## Fe5Pt5Pd2, (100) film, about 12 Å thick (on the ordered crystal's own axes), with Mn for the outermost Fe
PBEsol results
DOS within ~0.2 eV of EF: 0.874 states/eV per atom
degree of spin polarisation around EF: -35.39 %
largest on-site spin moment: 3.883 μB

## In2Al2N3P (P3m1)
HSE06 results
DOS within ~0.4 eV of EF: 0.097 states/eV per atom

## FeCo2Ni (110) (P4mm), 3.5 Å thick film
PBEsol results
surface formation energy: 2.82 J/m^2

## B4P2AsSb (R3m)
HSE06 results
theoretical minimum direct energy gap: 2.356 eV
harmonic mean of the directional hole effective masses: 0.290 mₑ

## TiAu2Al (P4/mmm), (110) surface, 4.3 Å film
PBEsol results
largest on-site spin moment: 0.862 μB

## BaMg2Si2 (100) (I4/mmm), 11.5 Å thick film
PBEsol results
remark: doubtful
DOS within ~0.2 eV of EF: 0.403 states/eV per atom

## TaPdCu4 (F-43m), neutral Pd-on-Ta antisite (Pd_Ta), 24-atom supercell
r²SCAN results
mean outward relaxation of the nearest neighbours around the defect: 0.015 Å
largest displacement of a host atom: 0.129 Å

## Hf5Mn4Ga (110) (P4/mmm), 6.7 Å thick film
HSE06 results
remark: doubtful: it includes the strain energy of another functional's geometry
surface formation energy: 1.28 J/m^2

## W4Pt4AgAu3 (I4mm)
PET-MAD-S 1.6 (machine-learned potential) results
ΔEf: -0.06 eV/atom

## RuPN (Pmn21)
r²SCAN results
remark: doubtful
ΔEf: -0.30 eV/atom

## ZrTi3N2 (Amm2), (010) surface, 13.9 Å film
PBEsol results
electron work function: 3.62 eV

## CaRh2Si2 (I4/mmm), Ge substitutional on Si (Ge_Si), substituted fraction x = 1/10
r2SCAN+SOC results
DOS within ~0.4 eV of EF: 0.328 states/eV per atom